{"compound": "monoclinic In1 O5 Ru1 Sr1", "space_group": "P21/c", "method": "DFT-r2SCAN", "density [g/cm³]": 6.21, "energy above competing phases [meV/atom]": 74, "cohesive energy [eV/atom]": 4.95}